Calculations on WC-type MoN (space group P6̄m2, #187) with DFT-r2SCAN yield an elastic Debye temperature θD of 687.3 K.